DFT results

ordered Zn₀.₂₅Cd₀.₇₅SnAs₁.₅Sb₀.₅ (space group P1)
functional: B1WC
remark: doubtful: it includes the strain energy of another functional's geometry
mixing energy relative to Cd₂Sn₂As₃Sb and Zn₂Sn₂As₃Sb in the C2 structure: 5.997 meV/atom

ordered Zn₀.₅Cd₀.₅SnAs₁.₅Sb₀.₅ (space group P1)
functional: GGA-PBEsol
mixing energy relative to Cd₂Sn₂As₃Sb and Zn₂Sn₂As₃Sb in the C2 structure: 4.565 meV/atom